Calculated properties

r²SCAN+D3(BJ) gives monoclinic benzene (C6H6) (space group P21/c) (at 3 GPa) (remark: doubtful) a hole mass (harmonic mean over directions) of 1.876 m_e.

r²SCAN-L gives the silver cadmium bismuth oxide Ag$_{3}$Cd$_{2}$BiO$_{6}$ (space group C2/m, No. 12) a calculated band gap of 0.0 eV.

PBEsol+DMFT predicts that ZrRh$_{2}$Ga intermetallic (space group Fm$\bar{3}$m, No. 225) has a largest lasting moment of a d shell in the paramagnet of 0.103 μB, a largest instantaneous moment of a d shell of 1.209 μB and a mass enhancement of the quasiparticles of 1.109.

MS-PBEl gives the lead nickel fluoride PbNi$_{2}$F$_{6}$ (space group P$\bar{3}$1m, No. 162) (remark: doubtful: it includes the strain energy of another functional's geometry) a formation energy of -2.0 eV/atom.

PET-OMat-S (machine-learned potential) gives Mo$_{2}$Ir$_{3}$Ni$_{3}$ intermetallic (space group P$\bar{6}$m2, No. 187) a shear modulus (Hill average) of 126.5 GPa, a Young's modulus (Hill average) of 329.2 GPa, an elastic constant C11 of 461.2 GPa, an elastic constant C12 of 186.2 GPa, an elastic constant C13 of 178.4 GPa and an elastic constant C33 of 479.8 GPa.

DFT-PBEsol gives Mn$_{2}$Ir$_{3}$Zn intermetallic (space group P4/mmm, No. 123) (with the lattice vectors of W$_{2}$Ir$_{3}$Zn) a magnetic moment of 0.9 μB/atom.

DFT-PBEsol predicts that PbCd$_{3}$SeTe$_{3}$ (space group Pmm2, No. 25) (remark: doubtful) has a hole mass (harmonic mean over directions) of 0.848 m_e.

PET-OMAD-S (machine-learned potential) predicts that the copper gallium aluminum selenide Cu$_{2}$GaAlSe$_{4}$ (space group Aem2, No. 39) has a lowest optical phonon at the zone centre (negative if imaginary) of 37.43 cm⁻¹.

OFR2 predicts that Ir$_{3}$Cd$_{7}$ intermetallic (space group Im$\bar{3}$m, No. 229) ((111) in-plane biaxial strain of -0.5%) has a density of states within about 0.4 eV of the Fermi level of 0.493 states/eV per atom.

PET-MAD-S 1.6+D3(BJ) (machine-learned potential) predicts that In$_{3}$GaP$_{2}$As$_{2}$ (space group C2, No. 5) has an energy relative to the Amm2 order of -0.884 meV/atom.

DFT-HSE06 gives Li$_{5}$NI$_{2}$ (space group Immm, No. 71) (with the lattice vectors of Li$_{5}$NBr$_{2}$) a calculated band gap of 3.3 eV.

LAK predicts that the hafnium ruthenium palladium phosphide Hf$_{2}$RuPdP$_{2}$ (space group Ama2, No. 40) has an electron effective mass of 0.61 m_e.

DFT-r2SCAN gives Cr$_{2}$NiAu intermetallic (space group P4/mmm, No. 123) (-1.2% [110] uniaxial strain) a magnetic moment of 0.0 μB/atom.

TM predicts that Ga$_{3}$Al$_{5}$P$_{7}$As (space group R3m, No. 160) has a calculated smallest direct gap of 1.958 eV.

DFT-r2SCAN predicts that Ti$_{3}$Ru$_{2}$Al intermetallic (space group P4/mmm, No. 123) has a volume of 15 Å³/atom.

DFT-r2SCAN gives half-Heusler TiNiGe (+0.8% [111] uniaxial strain) a hole mass (harmonic mean over directions) of 0.801 m_e, an energy relative to the unstrained cell of 0.746 meV/atom and a uniaxial stress, positive in tension of 2.017 GPa.